Relaxed structures from a DFT study of interstitial O near the interface of orthorhombic Hf0.5Zr0.5O2(100) on amorphous SiO2

They can include metastable forms and reference structures, such as a clean host or a free molecule. Learned potentials proposed many of the starting structures, and made any amorphous part.

A periodic cell (Hf25O175Si37Zr25), relaxed in r2SCAN:
262
Lattice="11.3069 0 0 0.0483 11.343 0 0 0 25.8547" pbc="T T T"
O 10.951 10.365 0.044
O 2.834 5.994 0.123
O 6.743 1.052 0.161
O 4.783 7.704 0.205
O 9.308 1.896 0.265
O 7.191 8.812 0.293
O 4.87 4.143 0.406
O 0.282 6.709 0.367
O 2.43 10.87 0.37
Zr 2.4 1.779 0.892
Zr 9.091 4.103 0.935
Hf 1.059 4.918 0.957
Zr 11.328 8.638 1.091
Zr 4.627 5.876 1.28
Hf 3.614 9.466 1.306
Zr 6.864 10.705 1.299
Hf 10.504 0.625 1.391
Hf 5.883 2.776 1.351
Hf 8.246 7.397 1.408
O 4.25 1.55 1.772
O 10.899 3.656 1.819
O 1.919 8.407 1.822
O 8.796 10.755 1.766
O 6.567 6.224 1.851
O 7.676 3.313 2.417
O 2.019 3.399 2.432
O 0.952 1.081 2.473
O 9.944 7.917 2.543
O 5.35 10.093 2.461
O 3.21 5.583 2.639
O 8.881 5.606 2.582
O 4.186 7.916 2.722
O 11.073 10.223 2.654
O 6.492 1.029 2.75
O 5.285 4.004 3.011
O 0.716 6.084 2.958
O 7.509 8.669 2.985
O 3.033 10.688 3.015
O 9.796 1.615 3.121
Zr 0.263 2.849 3.622
Zr 7.056 5.106 3.645
Zr 2.408 7.314 3.617
Zr 4.645 0.543 3.661
Zr 9.303 9.699 3.696
Hf 7.978 1.811 4.015
Hf 3.42 4.076 4.005
Hf 10.305 6.311 4.001
Hf 5.684 8.575 4.007
Hf 1.247 10.893 3.986
O 3.488 1.985 4.45
O 10.328 4.238 4.509
O 5.839 6.52 4.484
O 1.255 8.794 4.481
O 8.099 11.093 4.527
O 0.512 1.287 5.043
O 5.07 10.34 5.048
O 7.305 3.556 5.059
O 2.763 5.811 5.117
O 9.579 8.101 5.057
O 1.684 3.556 5.237
O 8.477 5.834 5.219
O 6.168 1.298 5.325
O 3.963 8.077 5.296
O 10.738 10.391 5.257
O 4.683 4.244 5.712
O 0.193 6.527 5.712
O 6.967 8.811 5.703
O 2.487 11.082 5.705
O 9.166 2.014 5.77
Zr 2.314 1.806 6.297
Zr 9.115 4.09 6.299
Zr 4.582 6.338 6.297
Zr 0.085 8.633 6.27
Zr 6.866 10.898 6.296
Hf 10.374 0.637 6.619
Hf 8.142 7.425 6.598
Hf 3.663 9.681 6.623
Hf 5.866 2.887 6.666
Hf 1.369 5.139 6.658
O 6.442 6.233 7.114
O 1.934 8.56 7.128
O 4.149 1.738 7.185
O 10.959 3.976 7.163
O 8.694 10.833 7.172
O 0.835 1.132 7.608
O 9.907 7.961 7.647
O 7.632 3.442 7.729
O 3.149 5.66 7.701
O 5.418 10.239 7.674
O 8.794 5.697 7.848
O 11.048 10.223 7.828
O 2.002 3.396 7.944
O 4.285 7.988 7.885
O 6.543 1.165 7.979
O 0.759 6.269 8.346
O 7.527 8.562 8.341
O 9.775 1.756 8.43
O 5.243 3.961 8.423
O 3.071 10.825 8.38
Zr 6.951 5.233 8.923
Zr 2.511 7.444 8.892
Zr 9.226 9.749 8.897
Zr 4.758 0.65 8.974
Zr 0.184 2.898 8.963
Hf 10.22 6.438 9.19
Hf 1.225 10.84 9.152
Hf 5.711 8.718 9.301
Hf 7.941 1.943 9.36
Hf 3.429 4.054 9.358
O 5.702 6.62 9.692
O 1.214 8.782 9.654
O 10.311 4.372 9.824
O 3.535 1.981 9.992
O 8.288 11.29 9.973
O 0.637 1.226 10.121
O 9.615 8.172 10.245
O 2.733 5.84 10.269
O 5.159 10.476 10.274
O 7.305 3.72 10.426
O 8.417 5.998 10.412
O 10.72 10.4 10.371
O 6.194 1.472 10.642
O 1.607 3.562 10.637
O 3.899 8.221 10.56
O 11.322 6.567 11.026
O 7.03 8.969 10.955
O 4.664 4.312 11.061
O 2.268 10.851 11.133
O 9.173 2.226 11.153
Zr 2.19 1.568 11.527
Zr 9.048 4.302 11.509
Zr 4.463 6.423 11.464
Zr 0.149 8.689 11.461
Hf 10.011 0.435 11.678
Zr 6.753 10.98 11.7
Hf 8.25 7.582 11.848
Hf 1.242 5.288 11.866
Hf 5.913 3.066 12.125
O 6.397 6.406 12.168
O 1.844 8.249 12.303
Hf 3.371 9.53 12.323
O 10.876 4.016 12.52
O 0.282 1.503 12.625
O 8.483 11.134 12.604
O 3.014 5.834 12.853
O 9.9 8.214 12.896
O 3.486 1.009 12.98
O 8.79 5.835 13.012
O 10.993 10.359 12.958
O 5.183 10.409 13.117
O 6.099 1.291 13.159
O 7.457 3.836 13.245
O 4.626 7.776 13.198
O 1.904 3.302 13.278
Si 0.29 2.897 13.42
O 7.304 8.321 13.543
O 4.544 3.447 13.594
Si 6.118 7.274 13.583
Si 4.806 0.526 13.806
O 0.8 5.879 13.789
Si 10.344 9.313 14.031
Si 7.818 5.181 14.162
O 2.711 9.889 14.185
Si 2.278 6.149 14.341
Si 3.17 3.535 14.398
O 6.495 6.055 14.63
O 0.31 8.744 14.834
O 11.043 2.714 14.876
O 9.207 9.636 15.136
O 2.891 4.91 15.193
O 2.54 7.469 15.211
Si 1.881 8.955 15.193
O 4.764 0.693 15.433
O 2.862 2.371 15.487
O 8.692 4.994 15.504
O 0.352 0.3 15.964
Si 11.067 1.78 16.193
Si 4.1 1.855 16.386
O 9.505 7.373 16.445
O 9.513 1.599 16.592
O 5.059 3.174 16.553
Si 9.207 8.965 16.628
Si 9.41 5.787 16.734
O 1.788 9.573 16.71
O 10.809 5.03 17.048
Si 0.54 10.509 17.145
O 0.556 2.642 17.306
O 7.503 3.096 17.334
O 7.782 9.172 17.425
O 10.449 9.692 17.4
Si 6.042 3.6 17.766
O 3.663 1.433 17.895
Si 8.707 2.185 17.859
Si 11.098 3.824 18.109
O 8.643 5.593 18.129
O 6.1 5.177 18.163
O 0.782 0.017 18.492
O 8.091 0.944 18.672
O 9.751 3.108 18.703
Si 7.073 8.94 18.896
Si 7.341 5.832 19.018
O 5.568 2.765 19.067
O 5.459 9.092 19.187
O 0.696 4.351 19.311
O 7.305 7.405 19.299
Si 4.247 1.882 19.362
O 1.272 6.939 19.684
O 7.791 9.973 19.911
Si 8.438 0.082 19.989
Si 0.311 11.003 19.982
O 0.576 9.431 20.117
O 10.059 11.268 20.138
O 4.686 0.559 20.151
O 3.303 2.711 20.406
O 7.478 5.093 20.443
Si 1.144 5.467 20.357
O 3.087 8.739 20.436
Si 1.546 8.262 20.589
Si 4.693 8.828 20.615
O 2.591 5.134 20.969
O 1 0.559 21.081
O 7.928 0.919 21.248
O 5.066 4.453 21.192
Si 3.568 3.959 21.444
O 5.213 7.479 21.356
O 0.111 5.552 21.608
Si 4.659 0.19 21.734
Si 6.572 4.656 21.704
O 5.061 9.967 21.711
O 1.06 7.933 22.107
O 7.175 3.283 22.277
O 3.228 0.43 22.378
Si 7.204 1.686 22.433
Si 1.657 0.727 22.538
O 5.712 1.085 22.571
Si 0.39 6.617 22.802
O 6.503 5.806 22.855
Si 5.465 7.05 22.896
O 3.425 3.716 23.049
O 1.418 2.22 23.116
O 4.063 6.671 23.616
O 1.123 11.012 23.597
O 10.361 6.747 23.683
O 8.076 1.409 23.773
O 1.555 6.137 23.814
O 6.1 8.256 23.789
Si 2.539 2.868 24.124
Si 2.784 6.819 24.593
O 3.352 1.746 24.939
O 2.617 8.483 24.988
O 1.239 8.97 25.054
Si 1.095 10.858 25.208
Si 7.923 1.901 25.277
Si 10.167 6.413 25.278
Si 5.801 8.706 25.299
O 1.868 3.563 25.483
O 10.652 4.75 25.496
O 7.411 3.397 25.634
O 5.165 10.14 25.713
O 0.649 1.112 25.763
O 8.619 5.885 25.826
O 9.665 7.975 25.843

A periodic cell (Hf25O175Si37Zr25), relaxed in r2SCAN:
262
Lattice="11.3069 0 0 0.0483 11.343 0 0 0 25.8547" pbc="T T T"
O 10.955 10.362 0.04
O 2.838 5.991 0.12
O 6.746 1.048 0.158
O 4.787 7.701 0.201
O 9.311 1.893 0.261
O 7.195 8.809 0.289
O 4.873 4.14 0.403
O 0.286 6.706 0.364
O 2.433 10.867 0.366
Zr 2.403 1.776 0.889
Zr 9.094 4.1 0.931
Hf 1.062 4.915 0.952
Zr 11.332 8.635 1.087
Hf 5.887 2.773 1.348
Zr 4.631 5.873 1.276
Hf 3.617 9.462 1.302
Zr 6.868 10.702 1.296
Hf 10.508 0.622 1.387
Hf 8.25 7.394 1.404
O 4.253 1.547 1.768
O 10.903 3.653 1.814
O 6.571 6.221 1.847
O 1.922 8.404 1.819
O 8.8 10.752 1.762
O 7.68 3.311 2.413
O 2.022 3.397 2.428
O 0.956 1.079 2.469
O 9.948 7.914 2.539
O 5.353 10.09 2.457
O 3.215 5.58 2.636
O 8.884 5.603 2.577
O 11.076 10.221 2.65
O 6.496 1.026 2.747
O 4.19 7.913 2.718
O 5.289 4.001 3.007
O 0.72 6.081 2.954
O 7.512 8.666 2.981
O 3.036 10.685 3.011
O 9.8 1.612 3.117
Zr 0.266 2.847 3.618
Zr 7.06 5.104 3.642
Zr 2.411 7.311 3.613
Zr 4.648 0.54 3.657
Zr 9.306 9.696 3.693
Hf 7.982 1.808 4.011
Hf 3.424 4.074 4.001
Hf 10.309 6.308 3.998
Hf 5.688 8.572 4.003
Hf 1.25 10.89 3.982
O 3.491 1.982 4.446
O 10.331 4.235 4.505
O 5.842 6.517 4.48
O 1.259 8.792 4.477
O 8.102 11.09 4.524
O 0.515 1.284 5.039
O 5.074 10.337 5.044
O 7.309 3.554 5.056
O 2.766 5.808 5.113
O 9.582 8.099 5.053
O 1.687 3.553 5.233
O 8.481 5.831 5.215
O 6.171 1.295 5.321
O 3.966 8.074 5.292
O 10.742 10.388 5.253
O 4.687 4.241 5.709
O 0.196 6.524 5.708
O 6.97 8.808 5.699
O 2.49 11.079 5.701
O 9.169 2.011 5.766
Zr 2.318 1.803 6.293
Zr 9.118 4.087 6.295
Zr 4.586 6.336 6.293
Zr 0.088 8.63 6.266
Zr 6.87 10.895 6.293
Hf 10.378 0.634 6.615
Hf 8.145 7.422 6.594
Hf 3.666 9.678 6.619
Hf 5.87 2.884 6.662
Hf 1.373 5.136 6.654
O 6.445 6.23 7.11
O 1.937 8.557 7.124
O 4.152 1.735 7.181
O 10.963 3.973 7.16
O 8.698 10.83 7.168
O 0.839 1.129 7.604
O 9.91 7.958 7.644
O 7.636 3.439 7.725
O 3.153 5.657 7.698
O 5.422 10.236 7.67
O 8.797 5.694 7.844
O 11.051 10.22 7.824
O 2.006 3.393 7.941
O 4.288 7.985 7.881
O 6.546 1.163 7.975
O 0.762 6.266 8.342
O 7.53 8.559 8.337
O 9.778 1.754 8.426
O 5.247 3.958 8.42
O 3.075 10.822 8.376
Zr 6.955 5.23 8.919
Zr 2.515 7.441 8.888
Zr 9.229 9.746 8.893
Zr 4.762 0.647 8.97
Zr 0.187 2.895 8.959
Hf 1.229 10.837 9.148
Hf 10.223 6.435 9.186
Hf 5.714 8.715 9.297
Hf 7.944 1.94 9.357
Hf 3.432 4.051 9.354
O 5.705 6.617 9.688
O 1.217 8.779 9.65
O 10.315 4.369 9.821
O 3.539 1.978 9.988
O 8.291 11.287 9.969
O 0.64 1.224 10.118
O 9.618 8.169 10.241
O 2.736 5.837 10.265
O 5.162 10.473 10.27
O 7.309 3.717 10.422
O 8.421 5.995 10.408
O 10.724 10.397 10.367
O 6.198 1.469 10.638
O 1.611 3.559 10.633
O 3.902 8.219 10.556
O 11.325 6.564 11.022
O 7.034 8.966 10.951
O 9.177 2.223 11.149
O 4.668 4.309 11.057
O 2.271 10.848 11.129
Zr 2.193 1.565 11.524
Zr 9.052 4.299 11.505
Zr 4.467 6.42 11.46
Zr 0.153 8.687 11.457
Hf 10.015 0.432 11.674
Zr 6.757 10.977 11.696
Hf 8.254 7.58 11.845
Hf 1.246 5.285 11.862
Hf 5.916 3.063 12.121
O 6.4 6.404 12.164
O 1.848 8.246 12.299
Hf 3.375 9.527 12.319
O 10.879 4.013 12.517
O 0.285 1.5 12.621
O 8.486 11.131 12.601
O 3.017 5.831 12.849
O 9.904 8.211 12.892
O 3.489 1.006 12.976
O 8.794 5.832 13.008
O 10.997 10.356 12.954
O 5.186 10.405 13.113
O 6.102 1.288 13.155
O 7.461 3.833 13.241
O 4.63 7.772 13.195
O 1.907 3.299 13.275
Si 0.294 2.894 13.417
O 7.308 8.319 13.539
O 4.547 3.444 13.59
Si 6.122 7.271 13.579
Si 4.809 0.523 13.802
O 0.804 5.876 13.785
Si 10.348 9.31 14.027
Si 7.821 5.178 14.158
O 2.715 9.886 14.181
Si 2.281 6.146 14.337
Si 3.173 3.532 14.394
O 6.498 6.053 14.626
O 0.313 8.741 14.83
O 11.046 2.71 14.872
O 9.211 9.634 15.132
O 2.894 4.907 15.189
O 2.544 7.466 15.207
Si 1.884 8.952 15.188
O 4.768 0.69 15.429
O 2.865 2.368 15.483
O 8.695 4.991 15.5
O 0.355 0.297 15.962
Si 11.07 1.777 16.19
Si 4.104 1.853 16.382
O 9.509 7.37 16.439
O 5.063 3.171 16.548
O 9.516 1.596 16.59
Si 9.211 8.962 16.624
Si 9.413 5.784 16.729
O 1.793 9.57 16.706
O 10.813 5.027 17.043
Si 0.544 10.506 17.141
O 0.56 2.639 17.303
O 7.506 3.095 17.33
O 7.786 9.169 17.421
O 10.453 9.688 17.396
Si 6.045 3.599 17.761
O 3.667 1.431 17.891
Si 8.71 2.183 17.856
Si 11.101 3.822 18.105
O 8.647 5.592 18.125
O 6.104 5.175 18.158
O 0.788 0.011 18.489
O 8.091 0.944 18.67
O 9.754 3.106 18.7
Si 7.077 8.937 18.891
Si 7.344 5.83 19.013
O 5.571 2.764 19.063
O 5.462 9.088 19.182
O 0.701 4.351 19.306
O 7.309 7.403 19.296
Si 4.25 1.88 19.357
O 1.278 6.938 19.681
O 7.794 9.971 19.906
Si 8.44 0.08 19.985
Si 0.314 11.001 19.978
O 4.69 0.557 20.146
O 0.578 9.429 20.118
O 10.061 11.267 20.129
O 3.306 2.708 20.403
O 7.482 5.09 20.438
Si 1.148 5.465 20.352
O 3.091 8.74 20.433
Si 1.551 8.261 20.587
Si 4.697 8.826 20.611
O 2.595 5.131 20.966
O 1 0.558 21.078
O 7.931 0.914 21.246
O 5.07 4.45 21.189
Si 3.572 3.955 21.44
O 5.215 7.476 21.352
O 0.115 5.55 21.604
Si 4.662 0.188 21.728
Si 6.576 4.654 21.7
O 5.069 9.965 21.706
O 1.066 7.929 22.105
O 7.18 3.281 22.272
O 3.23 0.423 22.371
Si 7.206 1.683 22.43
Si 1.66 0.724 22.533
O 5.713 1.085 22.566
O 6.507 5.804 22.849
Si 0.395 6.614 22.799
Si 5.467 7.047 22.892
O 3.429 3.713 23.046
O 1.423 2.216 23.112
O 4.067 6.668 23.613
O 1.127 11.009 23.593
O 10.365 6.745 23.679
O 8.078 1.406 23.769
O 1.559 6.133 23.812
O 6.103 8.253 23.785
Si 2.543 2.865 24.12
Si 2.787 6.816 24.59
O 3.356 1.743 24.935
O 2.621 8.479 24.986
O 1.242 8.967 25.05
Si 1.098 10.855 25.204
Si 7.926 1.898 25.274
Si 10.171 6.41 25.273
Si 5.804 8.703 25.295
O 1.871 3.56 25.479
O 10.656 4.747 25.492
O 7.414 3.394 25.63
O 5.168 10.137 25.709
O 0.653 1.109 25.759
O 8.623 5.882 25.822
O 9.669 7.972 25.839

A periodic cell (Hf25O175Si37Zr25, charge -2), relaxed in r2SCAN:
262
Lattice="11.3069 0 0 0.0483 11.343 0 0 0 25.8547" pbc="T T T"
O 5.555 7.141 0.017
O 2.938 5.946 0.14
O 10.646 10.572 0.063
O 6.72 0.983 0.218
O 7.377 8.911 0.198
O 9.262 1.924 0.276
O 2.325 10.942 0.341
O 0.282 6.686 0.385
O 4.818 4.009 0.452
Zr 2.359 1.766 0.838
Hf 1.096 4.923 0.933
Zr 11.299 8.714 0.9
Zr 9.086 4.072 0.951
Hf 3.48 9.468 1.123
Zr 4.72 5.777 1.28
Hf 8.205 7.362 1.347
Hf 10.473 0.705 1.425
Hf 5.868 2.692 1.408
Zr 6.838 10.6 1.352
O 4.196 1.491 1.772
O 10.919 3.611 1.799
O 1.839 8.424 1.857
O 8.741 10.87 1.908
O 6.65 6.094 1.978
O 2.027 3.413 2.43
O 0.943 1.104 2.501
O 7.671 3.273 2.459
O 4.223 7.887 2.523
O 9.845 7.913 2.514
O 5.258 10.122 2.471
O 8.941 5.539 2.581
O 11.055 10.228 2.624
O 3.235 5.591 2.662
O 6.428 1.024 2.816
O 7.419 8.732 2.879
O 5.273 3.968 3.045
O 0.718 6.059 2.974
O 2.964 10.677 3.045
O 9.788 1.659 3.201
Zr 2.413 7.333 3.502
Zr 4.56 0.509 3.644
Zr 0.264 2.863 3.622
Zr 9.293 9.696 3.634
Zr 7.077 5.064 3.677
Hf 5.617 8.575 3.934
Hf 7.95 1.771 4.035
Hf 3.403 4.084 3.999
Hf 10.297 6.325 3.958
Hf 1.203 10.882 3.963
O 3.458 1.989 4.477
O 10.321 4.239 4.535
O 5.803 6.514 4.479
O 1.214 8.762 4.491
O 8.085 11.066 4.57
O 9.551 8.094 5.048
O 0.497 1.288 5.064
O 7.295 3.512 5.106
O 2.738 5.817 5.127
O 5.048 10.322 5.051
O 1.665 3.56 5.249
O 8.452 5.824 5.214
O 3.914 8.086 5.209
O 10.702 10.385 5.247
O 6.151 1.27 5.383
O 4.673 4.244 5.733
O 0.139 6.508 5.738
O 6.932 8.781 5.665
O 2.458 11.075 5.722
O 9.152 2.006 5.813
Zr 4.562 6.343 6.239
Zr 0.069 8.614 6.231
Zr 2.297 1.802 6.284
Zr 9.119 4.079 6.287
Zr 6.852 10.862 6.278
Hf 10.369 0.624 6.602
Hf 1.359 5.146 6.637
Hf 8.123 7.421 6.565
Hf 3.642 9.673 6.59
Hf 5.857 2.874 6.669
O 6.422 6.223 7.112
O 1.923 8.538 7.121
O 4.126 1.737 7.207
O 10.951 3.966 7.182
O 8.677 10.837 7.194
O 0.818 1.129 7.624
O 9.878 7.963 7.648
O 3.142 5.655 7.706
O 5.389 10.234 7.675
O 7.623 3.437 7.753
O 8.783 5.693 7.838
O 4.28 7.979 7.849
O 11.043 10.211 7.818
O 6.523 1.159 8.015
O 1.991 3.392 7.952
O 7.504 8.573 8.327
O 5.236 3.955 8.444
O 0.75 6.27 8.355
O 3.055 10.809 8.382
O 9.765 1.748 8.459
Zr 6.936 5.234 8.897
Zr 2.502 7.44 8.861
Zr 9.217 9.748 8.874
Zr 4.733 0.644 8.963
Zr 0.17 2.895 8.954
Hf 1.208 10.844 9.136
Hf 10.204 6.442 9.166
Hf 3.415 4.061 9.336
Hf 5.693 8.722 9.279
Hf 7.925 1.947 9.355
O 5.685 6.625 9.691
O 1.212 8.783 9.653
O 10.299 4.376 9.826
O 3.522 1.982 10
O 8.287 11.293 9.998
O 0.625 1.222 10.135
O 9.605 8.172 10.241
O 2.723 5.843 10.27
O 5.149 10.473 10.279
O 7.289 3.725 10.438
O 8.402 6.004 10.398
O 10.711 10.398 10.359
O 1.591 3.566 10.642
O 3.885 8.223 10.553
O 6.185 1.474 10.663
O 7.019 8.969 10.948
O 11.309 6.572 11.021
O 4.647 4.313 11.07
O 2.267 10.857 11.136
O 9.159 2.236 11.167
Zr 0.143 8.691 11.438
Zr 2.178 1.577 11.519
Zr 9.042 4.309 11.492
Zr 4.459 6.421 11.45
Hf 9.993 0.441 11.659
Zr 6.751 10.984 11.692
Hf 8.243 7.587 11.826
Hf 1.235 5.295 11.851
Hf 5.909 3.071 12.114
O 6.394 6.399 12.166
O 1.833 8.259 12.309
Hf 3.366 9.53 12.295
O 10.867 4.03 12.52
O 0.263 1.513 12.634
O 8.477 11.139 12.614
O 3.001 5.848 12.849
O 9.893 8.22 12.885
O 10.99 10.368 12.939
O 3.476 1.039 12.985
O 8.789 5.844 12.998
O 5.164 10.419 13.109
O 6.092 1.3 13.173
O 7.455 3.838 13.25
O 4.626 7.771 13.197
O 1.897 3.317 13.278
Si 0.282 2.911 13.416
O 7.299 8.325 13.534
O 4.547 3.471 13.604
Si 6.12 7.272 13.574
Si 4.792 0.535 13.799
O 0.787 5.894 13.785
Si 10.336 9.326 14.006
Si 7.826 5.185 14.148
O 2.71 9.903 14.174
Si 2.264 6.169 14.331
Si 3.166 3.558 14.389
O 6.511 6.064 14.633
O 0.298 8.772 14.83
O 11.049 2.754 14.883
O 9.198 9.646 15.114
O 2.882 4.933 15.188
O 2.52 7.487 15.211
Si 1.872 8.98 15.18
O 4.742 0.69 15.431
O 2.863 2.401 15.489
O 8.723 4.995 15.479
O 0.365 0.338 15.937
Si 11.095 1.82 16.198
Si 4.095 1.862 16.38
O 9.523 7.382 16.426
O 9.549 1.62 16.623
O 5.088 3.154 16.558
Si 9.209 8.972 16.601
Si 9.433 5.793 16.708
O 1.776 9.609 16.699
O 10.838 5.059 17.057
Si 0.524 10.547 17.123
O 0.588 2.687 17.308
O 7.529 3.073 17.37
O 7.783 9.164 17.397
O 10.439 9.718 17.372
Si 6.059 3.56 17.786
O 3.635 1.452 17.886
Si 8.754 2.192 17.902
Si 11.136 3.862 18.13
O 8.642 5.582 18.081
O 6.103 5.138 18.179
O 0.711 0.097 18.454
O 8.171 0.948 18.729
O 9.792 3.137 18.726
Si 7.092 8.921 18.875
Si 7.361 5.808 19
O 5.584 2.697 19.067
O 5.487 9.088 19.168
O 0.72 4.389 19.341
O 7.325 7.383 19.262
Si 4.224 1.867 19.362
O 1.297 6.958 19.685
O 7.834 9.939 19.884
Si 8.472 0.045 20.033
O 0.695 9.477 20.003
Si 0.343 11.035 19.966
O 4.58 0.516 20.136
O 10.087 11.21 20.22
O 3.33 2.732 20.412
O 7.554 5.053 20.405
Si 1.236 5.493 20.382
O 3.144 8.708 20.449
Si 1.585 8.289 20.575
Si 4.748 8.81 20.618
O 2.732 5.18 20.872
O 1.046 0.609 21.032
O 5.161 4.418 21.191
O 7.911 0.832 21.297
O 5.309 7.465 21.317
Si 3.642 3.987 21.435
Si 4.611 0.17 21.73
Si 6.666 4.64 21.694
O 0.312 5.558 21.705
O 5.111 9.973 21.688
O 1.017 8.03 22.067
O 7.262 3.253 22.246
O 3.185 0.324 22.413
Si 7.18 1.66 22.445
Si 1.628 0.743 22.538
O 5.649 1.143 22.504
O 6.648 5.818 22.801
Si 0.513 6.698 22.867
Si 5.571 7.042 22.874
O 1.465 2.268 23.048
O 3.457 3.755 23.028
O 4.188 6.563 23.542
O 0.941 11.116 23.565
O 10.44 6.695 23.686
O 6.183 8.322 23.673
O 7.988 1.367 23.811
O 1.711 6.389 23.878
Si 2.565 2.894 24.092
Si 3.035 6.902 24.669
O 3.354 1.751 24.893
O 0.973 9.152 25.125
Si 0.882 10.831 25.179
Si 7.862 1.865 25.321
Si 10.193 6.359 25.276
O 3.344 8.358 25.262
Si 5.961 8.557 25.259
O 1.872 3.584 25.43
O 10.668 4.708 25.497
O 7.343 3.357 25.676
O 0.593 1.168 25.767
O 8.623 5.822 25.811
O 9.643 7.899 25.792
O 5.231 9.92 25.793
